{"compound": "Cu", "space_group": "Fm-3m", "system": "W-S pair (W on Cu's site and S on Cu's site), 108-site supercell, 3.96 Å apart, on lattice sites 3.57 Å apart, sharing no host neighbours", "method": "r²SCAN", "change in relaxation volume upon pair formation [Å3]": 1.1, "max. displacement of a matrix atom [Å]": 0.07, "net Bader charge of tungsten [e]": 0.54, "nearest W–Cu separation [Å]": 2.55, "off-center displacement of W [Å]": 0.05, "net Bader charge of sulfur [e]": -0.72}